Simulation summary

Task: estimate the rVV10 result for trigonal Cd₂Al₂Se₅ (P3̄m1) (remark: without LO-TO splitting).
Answer: maximum zone-center phonon frequency (no LO-TO splitting) 428 cm-1

Q: What does optB88-vdW give for monoclinic Ga₄Al₂As₅P (Cm) (remark: doubtful: it includes the strain energy of another functional's geometry)?
A: The E_form is -0.41 eV atom⁻¹.

Task: estimate the HSE result for rhombohedral ordered In₀.₈Al₀.₂As (R3m) (with the lattice vectors of In₄AlP₅).
Answer: theoretical bandgap 1.30 eV

Task: estimate the optB86b-vdW result for cubic Laves phase SrPd₂.
Answer: E_form -0.66 eV atom⁻¹